BaSrGa4O8 (space group F-43m)
functional: hybrid DFT (HSE06)
remark: doubtful: it includes the strain energy of another functional's geometry
formation energy referenced to the Fd3̄m phases of SrGa₂O₄ and BaGa₂O₄: 5.969 meV/atom